Calculated properties

formula & symmetry & system & functional & remark & result \\
\hline
stack of MoS2, MoS2 and WS2 (bottom to top) in AbA BaB CbC stacking & - & atomic planes listed from the bottom, A/B/C for anions, layers strained to share one in-plane unit cell & DFT-LDA & not checked against measurements & computed band gap 0.98 eV \\
alpha-GeTe & - & Gd on Ge's site & DD-RSH-CAM & this method missed its lab check & q_max (stable charge states) 1 e; minimum stable charge state 0.00 e \\
the gas-phase reaction Ga(NEt2)3 + HF → GaF(NEt2)2 + HNEt2 & - & - & transition-state theory on r²SCAN-D4//PBE0-D3(BJ) & not checked against measurements; the reactants first form a complex; the barrier from the reactants' complex may be much higher; at the collision or kT/h limit & log10 of the reaction frequency per molecule (s⁻¹) in 100 Pa of co-reactant at 300 °C 6.9 \\
gas-phase reaction MoCl5(PH3) → MoCl5 + PH3 & - & - & PBE0-D3(BJ) & - & Mo-P internuclear distance to the outgoing ligand in the undissociated reactant 2.585 angstrom; Σ(Wiberg-Mayer bond orders) to the leaving ligand 0.50; reciprocal of the compliance constant of the bond that breaks 94 N/m; Bader charge of the leaving ligand in the reactant 0.25 e; non-ZPE-corrected dissociation energy to fragments in their unrelaxed geometries 120 kJ mol⁻¹ \\
amorphous In-Ga-Zn oxide (In:Ga:Zn = 1:3:6) & - & Zn atom (bonded to 4 O; 2.86 Å from the defect) at interstitial H (charge -1; as H on metal; nearest metals Zn at 1.7 Å, In at 1.9 Å, Zn at 2.8 Å, Zn at 2.9 Å and Zn at 3.2 Å) & r²SCAN & not checked against measurements; a learned potential made the glass; usually not the lowest form at this charge; without the cell's charged background, about 0.2 eV higher per unit of positive charge; with the core hole its sign may differ & Zn 1s XPS binding energy shift (initial-state approximation) referenced to the mean of all Zn sites in the defect-free film 0.00 eV; defect-induced initial-state shift in the Zn 1s binding energy of the same atom -0.05 eV \\
rocksalt MgO & - & As_O, charge 0, 1 unpaired e⁻, defect conc. 1E20/cm³ & HSE06 (partly with r²SCAN force constants) + T-matrix and Boltzmann transport & the same calculation in r2SCAN missed its lab check; leaves out scattering by the defect's spin or reorientation & κL (300 K, boundary MFP 20 nm) 14.1 W/mK; κL (300 K, boundary MFP 100 nm) 20.2 W/mK; κL (300 K, boundary MFP 1000 nm) 26.2 W/mK \\
bimolecular oxidative-addition reaction between PtCl2(CO)2(g) and HCl(g) producing PtHCl3(CO)2(g) & - & - & ωB97M-V//ωB97X-D3(BJ) & this method missed its lab check on transition metals' reaction enthalpies & ΔH_rxn at 298 K 113.0 kJ mol⁻¹; Gibbs free energy of the products relative to the reactants at 100 °C and 1 bar 163.4 kJ mol⁻¹; Gibbs free energy of the products relative to the reactants at 200 °C and 1 bar 177.3 kJ mol⁻¹; Gibbs free energy of the products relative to the reactants at 300 °C and 1 bar 191.2 kJ mol⁻¹; Gibbs free energy of the products relative to the reactants at 400 °C and 1 bar 205.0 kJ mol⁻¹ \\
F_i in amorphous InGaZnO4 with a low mass density of 4.75 g/cm³ & - & Q = -1, fluoride ion, CN = 2, F–Zn/F–In distances 2.02/2.17 Å & r²SCAN & a learned potential made the glass & largest harmonic vibrational wavenumber with only the defect atoms free to move 394 cm-1; Bader charge of that F -0.80 e \\
gas-phase dissociative electron attachment e⁻ + W(vinyl)Cl5 → WCl5 + C2H3⁻ & - & - & B2GP-PLYP-D3(BJ)//ωB97X-D3(BJ) & not checked against measurements & thermodynamic threshold energy at 0 K 1.02 eV \\
T-phase (P42/nmc) HfO2 (110) film with 8 layers of metal ions and vacuum on both sides & - & indexing cell: 3.6 × 3.6 × 5.2 Å, in-plane lattice: relaxed, reference area: as cut, surfaces: bare & r²SCAN+rVV10 & this method missed its lab check & cation layer 1–2 spacing change vs. bulk (layer 1 at surface, avg. of both sides) 4.1 %; cation layer 2–3 spacing change vs. bulk (layer 1 at surface, avg. of both sides) 1.9 %; cation layer 3–4 spacing change vs. bulk (layer 1 at surface, avg. of both sides) 1.1 %; cation layer 4–5 spacing change vs. bulk (layer 1 at surface, avg. of both sides) 0.8 % \\
wurtzite AlN & - & C_N, charge -1, atom: Al with 1 C at 1.89 Å and 3 N at 1.91 to 1.92 Å, 1.9 Å from the defect & r²SCAN ΔSCF & such values missed their lab check, which had only other elements & Al 2p XPS chemical shift relative to the defect-free host -1.31 eV; Al 2p initial-state CLS vs. defect-free bulk -1.17 eV; final-state term of the Al 2p CLS (referenced to the defect-free bulk) -0.14 eV \\
amorphous indium gallium zinc oxide with an atomic ratio of In:Ga:Zn = 1:4:1 & - & Ga atom (bonded to 4 O; 3.83 Å from the defect) at interstitial H (charge +1; as a hydroxyl; nearest metals Ga at 2.5 Å, Ga at 2.5 Å, Ga at 2.7 Å, Ga at 2.7 Å and Ga at 2.8 Å) & LAK on r²SCAN geometries & such values missed their lab check; a learned potential made the glass & C_Q(⁷¹Ga) 8.6 MHz \\
an isolated pair of neutral Cr and Ni atoms & - & lowest electronic state found, relative to the separate atoms & scalar-relativistic r²SCAN & not checked against measurements & E_int at R = 2 Å -0.966 eV \\
TeO2(OH)4²⁻ (aq) & - & singlet octahedral complex & ωB97M-V/SMD//B3LYP-D4 with no outer waters & - & IAO charge on Te 2.75 e; average OH ligand charge (IAO) -0.58 e; IAO charge q(O_oxo), mean per ligand -1.21 e; highest IAO charge on any H atom 0.387 e \\
adsorbate-free W (110) facet & - & surface W atom (bonded to 10 W, and to N and Ta of the adsorbate; 0.1 Å above the adsorbate-free surface's top heavy atom) beside reacted Ta(NMe2)5 (split into C8H24N4Ta (on W) and C2H6N (on W)), coverage 0.88 × 10¹⁴ cm⁻² & r²SCAN ΔSCF on r²SCAN+rVV10 geometries & its lab check passed, but had no case like this; other products may be lower & W 4f7/2 BE (vs. EF, one-point calibration to experiment) 31.16 eV; ΔEB(W 4f7/2) relative to the substrate line -0.23 eV; ΔBE_initial(W 4f7/2) vs. substrate peak -0.12 eV; final-state term of ΔEB(W 4f7/2) relative to the substrate peak -0.11 eV \\
amorphous SiO2 with 4.1 OH per nm² & - & reaction O-H* + SiMe2(NMe2)2 → O-SiMe2(NMe2)* + HNMe2 (first ligand exchange), 1.45 nm² cell & r²SCAN+rVV10 & this method missed its lab check on barriers; a higher saddle may lie on the way; one patch of a glass that a learned potential made; the saddle covers only a later part of the step & E_act, measured from the start of the reaction coordinate 0.60 eV; energy of the transition state above the separated reactants -0.75 eV \\
diamond cubic Si & #227 & diffusion of interstitial palladium, path: the lowest for long-range travel, charge 0 & r²SCAN & this method missed its lab check & migration volume ΔVm = ∂Em/∂P 5.3 Å3; dE_m/dε for in-plane biaxial strain, (001) plane (ε > 0 in tension) -40 meV/%; min. dE_m/dε over orientations (uniaxial stress ∥ [110], tensile ε > 0) -28 meV/%; max. dE_m/dε over orientations (uniaxial stress ∥ [110], tensile ε > 0) -10 meV/% \\
pair of neutral Co and Xe atoms in vacuum & - & lowest electronic state found, relative to the separated-atom limit & scalar-relativistic ωB97M-V & not checked against measurements & E_int at R = 0.7 Å 683.4 eV; E_int at R = 0.8 Å 421.1 eV; E_int at R = 0.9 Å 259.4 eV; E_int at R = 1 Å 160.0 eV; E_int at R = 1.1 Å 101.4 eV; E_int at R = 1.2 Å 66.58 eV \\
N on O's site in amorphous In-Ga-Zn oxide (In:Ga:Zn = 2:2:1) & - & at an O site originally bonded to In at 2.05 Å, In at 2.07 Å, In at 2.14 Å & HISS & a learned potential made the glass; not checked against measurements, and a related check on crystals missed; one site in one model & (+1/-1) thermodynamic transition level below the conduction band edge 0.94 eV; (+1/-1) thermodynamic transition level above the valence band edge 2.40 eV \\
RhAl & #221 & Cl_i & r²SCAN & - & point-defect relaxation volume from a 216-site supercell calculation 28.1 Å3; nearest defect atom–Al distance 2.10 angstrom; net atomic charge of the Cl defect atom from Bader analysis -1.04 e \\
an isolated pair of neutral Rb and Y atoms & - & lowest electronic state found, head-on collision, by centre-of-mass energy & scalar-relativistic MP2 & not checked against measurements & minimum interatomic separation R_min in a collision at 1 eV 2.788 angstrom; minimum interatomic separation R_min in a collision at 3 eV 2.290 angstrom; minimum interatomic separation R_min in a collision at 10 eV 1.872 angstrom; minimum interatomic separation R_min in a collision at 30 eV 1.538 angstrom; minimum interatomic separation R_min in a collision at 100 eV 1.194 angstrom; minimum interatomic separation R_min in a collision at 300 eV 0.903 angstrom \\
an isolated pair of neutral Li and Cd atoms & - & lowest electronic state found, head-on collision, by centre-of-mass energy & scalar-relativistic ωB97M-V & not checked against measurements & minimum interatomic separation R_min in a collision at 1000 eV 0.328 angstrom; minimum interatomic separation R_min in a collision at 3000 eV 0.1952 angstrom \\
Rh thermal ALD process RhH(CO)4/O3/H2 on Rh(111) & - & doses: 10 Pa for 2 s then 100 Pa for 10 s then 100 Pa for 10 s, with 5 s purges & a mean-field microkinetic model on optB88-vdW//rev-vdW-DF2 (worse than guessing on published processes) & this model missed its lab check; the model has no sink for the precursor's carbon, so any that stays limits growth; unlimited, CVD-like growth from an endless supply of gas & net Rh deposition per ALD cycle at 100 °C 26 atoms/nm²; net Rh deposition per ALD cycle at 200 °C 16000 atoms/nm²; net Rh deposition per ALD cycle at 300 °C 150000 atoms/nm²; net Rh deposition per ALD cycle at 400 °C 140000 atoms/nm² \\
cubic GaAs & - & (N_As + Va_Ga) complex, charge -2, spin 1/2, about C1 symmetry, nucleus: N with 3 Ga at 1.92 Å, part of the defect, 4.27 Å from the atom with the most spin & HSE & - & ¹⁴N principal hyperfine coupling constant (smallest in magnitude) -0.11 MHz; principal component of A(¹⁴N) with the second-largest magnitude -0.18 MHz; ¹⁴N hyperfine A-tensor eigenvalue with the largest absolute value 0.24 MHz; core-polarization contribution to the ¹⁴N isotropic hyperfine coupling constant -0.12 MHz \\